{"formula": "H_i (intralayer) in free-standing monolayer 2H-WS2", "xc": "r²SCAN+rVV10", "remark": "the same atoms are lower as another defect; not checked against measurements", "formation energy when neutral (from H2 gas) [eV]": 1.95}
{"formula": "In_W in free-standing monolayer 2H-WSe2", "xc": "rev-vdW-DF2", "remark": "a lower bound, as the guest's own compounds aren't counted; not checked against measurements", "formation energy when neutral (W-rich, with In from solid In) [eV]": 4.11, "formation energy when neutral (Se-rich, with In from solid In) [eV]": 2.63}
{"formula": "substitutional Nb on the Mo site next to Te vacancy in freestanding 2H-MoTe2 monolayer", "xc": "HSE", "remark": "not checked against measurements", "formation energy when neutral (from bcc Nb, bcc Mo and solid Te) [eV]": 1.86}
{"formula": "MoS2 (2H, freestanding monolayer, 2% biaxial compression) with S in place of one Mo atom", "xc": "rev-vdW-DF2", "remark": "not checked against measurements", "formation energy when neutral (from α-S and bcc Mo) [eV]": 6.51, "formation energy when neutral (Mo-rich) [eV]": 7.83, "formation energy when neutral (S-rich) [eV]": 3.87}